Simulation summary

HfTi₂N₃ in P2/m by r2SCAN+SOC => formation energy -1.90 eV atom⁻¹
Pb₂ScTaO₆ in P4/mmm by PBEsol => formation energy -2.51 eV atom⁻¹
SnPtS₃Se in Ima2 by PBEsol => formation energy -0.43 eV atom⁻¹
AuAl in Pnma by PET-MAD-S 1.6 (machine-learned potential) => formation energy -0.40 eV atom⁻¹; vs observed: AuAl (phase not stated): formation enthalpy -18.5 kcal/mol, or -0.401 eV/atom (298 K)
WSTe in R3m by r2SCAN+D3(BJ) => formation energy -0.48 eV atom⁻¹
Bi₅SbSe₂Te₇ in P3m1 by r2SCAN+D3(BJ) => formation energy -0.28 eV atom⁻¹
IrRhCo₂ in P3m1 by SevenNet-l3i5 (machine-learned potential) => formation energy 0.00 eV atom⁻¹
TaVO₄ in Pmmm by SCAN (remark: doubtful: it includes the strain energy of another functional's geometry) => formation energy -2.84 eV atom⁻¹